r2SCAN+rVV10 predicts that monoclinic gallium antimonate (GaSbO4) (No. 14) has a volume per atom of 10.7 Å³/atom.

hybrid DFT (HSE06) predicts that monoclinic cesium tetraiodomercurate (Cs2HgI4) (No. 11) has a calculated energy band gap of 2.83 eV.

r2SCAN+rVV10 gives Li2TlCl3 (Immm) a formation energy per atom of -1.80 eV/atom.

Measurements on Ag on GaP find a Schottky barrier for electrons of 1.2 eV (300 K). r2SCAN gives the Ag–GaP(110) interface an electron injection barrier of 1.54 eV.

r2SCAN+rVV10, against HSE06's band edges predicts that the point defect V_{Br} in monoclinic Y2BrF5 (No. 14) has a defect donor level below the conduction band edge of 1.88 eV, an acceptor transition level relative to the valence band maximum of 5.15 eV and a min(ET − EV, EC − ET) for the deepest defect level of 1.88 eV.

r2SCAN+rVV10 gives the point defect Se_{Br} in orthorhombic CuBeBr3 (No. 53) a RT width of the acceptor PL band of 0.28 eV and a defect Huang-Rhys factor S of 3.7.

hybrid DFT (HSE06) predicts that trigonal InGa3Se4 (No. 156) has a calculated smallest valence-to-conduction band separation at the same k-point of 1.53 eV.

r2SCAN+rVV10 predicts that the (010) surface plane of monoclinic Ca3La8N9H2 (No. 12) has a surface energy per unit area of 0.81 J m⁻².